Computed values

At the GGA-PBEsol level, Hg2GeSiAs4 (space group I-4) (+1% uniaxial strain along [001]) shows an energy relative to the unstrained cell of 0.373 meV/atom and a uniaxial stress, positive in tension of 0.494 GPa.